{"compound": "single Ru adatom on Mo(110) with 0.25 ML Al substituted into the top layer", "method": "PBEsol", "remark": "the same calculation in r2SCAN+rVV10 missed its lab check on metal adatoms; the added element's arrangement is assumed", "energy of adsorption from the free atom (negative for stable adsorption) [eV]": -6.934}
{"compound": "single Mo adatom on a single pseudomorphic layer of Co on Cu(100)", "method": "RPBE", "remark": "the same calculation in r2SCAN+rVV10 missed its lab check on metal adatoms; the adatom is metastable, as it's lower once it enters or rearranges the surface; the added element's arrangement is assumed", "energy of adsorption from the free atom (negative for stable adsorption) [eV]": -4.261}
{"compound": "a single Mo adatom on W(110) with Co in a quarter of its top layer", "method": "RPBE", "remark": "the same calculation in r2SCAN+rVV10 missed its lab check on metal adatoms; the added element's arrangement is assumed", "energy of adsorption from the free atom (negative for stable adsorption) [eV]": -5.147}
{"compound": "individual molybdenum adatom on a two-monolayer pseudomorphic iridium film on Ru(0001)", "method": "r²SCAN+rVV10", "remark": "this method missed its lab check on metal adatoms; the program warned about an electronic state; the added element's arrangement is assumed", "energy of adsorption from the free atom (negative for stable adsorption) [eV]": -5.348}
{"compound": "isolated Co adatom on two pseudomorphic Cu layers grown on Co(0001)", "method": "RPBE", "remark": "the same calculation in r2SCAN+rVV10 missed its lab check on metal adatoms; the added element's arrangement is assumed", "energy of adsorption from the free atom (negative for stable adsorption) [eV]": -2.356}
{"compound": "molybdenum adatom on rhodium (111)", "method": "RPBE", "remark": "the same calculation in r2SCAN+rVV10 missed its lab check on metal adatoms", "energy of adsorption from the free atom (negative for stable adsorption) [eV]": -4.334}
{"compound": "single Cu adatom on Ta(110) with 0.25 ML Si substituted into the top layer", "method": "RPBE", "remark": "the same calculation in r2SCAN+rVV10 missed its lab check on metal adatoms; the added element's arrangement is assumed", "energy of adsorption from the free atom (negative for stable adsorption) [eV]": -3.236}
{"compound": "isolated Cu adatom on Ir(111) covered with 0.25 ML of Cl", "method": "RPBE", "remark": "the same calculation in r2SCAN+rVV10 missed its lab check on metal adatoms; the adatom is metastable, as it's lower once it enters or rearranges the surface; the added element's arrangement is assumed", "energy of adsorption from the free atom (negative for stable adsorption) [eV]": -3.384}